BiPO4 (bismuth(III) phosphate) (#11)
functional: PET-OMat, on slabs that it relaxed and DFT didn't
average surface energy of the equilibrium crystal shape from slabs relaxed only with a machine-learning potential: 0.38 J/m2
surface area contribution of the main facet family to the equilibrium morphology (slabs optimised with an ML potential alone): 39 %
equilibrium crystal shape (ECS) flatness with MLFF-only slab relaxation: 1.19
equilibrium crystal shape (ECS) elongation from MLIP-only slab relaxations: 1.14
Wulff shape sphericity from slabs relaxed only with a machine-learned potential: 0.80